Simulation summary

Crystal & Symmetry & System & Method & Result \\
\hline
(010)-oriented orthorhombic Al$_3$PAs$_2$ surface & Imm2 & film 17.9 angstroms in thickness & WC & ionization energy 5.31 eV \\
(10$\bar{1}$0)-oriented trigonal HfZr$_2$Ru$_3$ surface & P$\bar{3}$m1 & film 7.9 angstroms in thickness & HISS & density of states within about 0.2 eV of the Fermi level 0.450 states/eV per atom \\